Simulation summary

Q: What does Stillinger-Weber (force field) give for ordered Cd₀.₅Zn₀.₅S₀.₇₅Te₀.₂₅ in #160 (-3% biaxial strain in the (0001) plane)?
A: The energy relative to the unstrained cell is 24.15 meV/atom and the mean in-plane stress, positive in tension is -5.472 GPa.

Q: What does hybrid DFT (HSE06) give for Ga₂NP in #160 (+3% biaxial strain in the (0001) plane)?
A: The energy relative to the unstrained cell is 22.02 meV/atom and the mean in-plane stress, positive in tension is 6.720 GPa.

Task: estimate the PET-MAD-S 1.6 (machine-learned potential) result for WC-type HfS in P-6m2 (-1.2% biaxial strain in the (11-20) plane).
Answer: energy relative to the unstrained cell 4.877 meV/atom and mean in-plane stress, positive in tension -3.876 GPa

Task: estimate the DFT-PBEsol result for Cu₂CdSnS₂Se₂ in #5 (+1.5% biaxial strain in the (001) plane, other dimensions held).
Answer: energy relative to the unstrained cell 4.556 meV/atom and mean in-plane stress, positive in tension 2.120 GPa

Q: What does DFT-PBEsol give for ordered Zn₀.₅Mg₀.₅Se₀.₂₅Te₀.₇₅ in #160 (+2% uniaxial strain along [11-20])?
A: The energy relative to the unstrained cell is 1.765 meV/atom and the uniaxial stress, positive in tension is 0.974 GPa.

Q: What does MACE-MPA-0 (machine-learned potential) give for Y₃LuB₄ in #8 (-1.6% biaxial strain in the (001) plane)?
A: The energy relative to the unstrained cell is 6.061 meV/atom and the mean in-plane stress, positive in tension is -3.308 GPa.

Task: estimate the GFN1-xTB (tight binding) result for ordered Ga₀.₈Al₀.₂P₀.₈As₀.₂ in #44 (+1.6% biaxial strain in the (010) plane, other dimensions held).
Answer: energy relative to the unstrained cell 5.554 meV/atom and mean in-plane stress, positive in tension 2.381 GPa

Q: What does DFT-PBEsol give for ordered Ge₀.₇₅Si₀.₂₅ in #156 (+1% biaxial strain in the (0001) plane)?
A: The energy relative to the unstrained cell is 2.487 meV/atom and the mean in-plane stress, positive in tension is 1.800 GPa.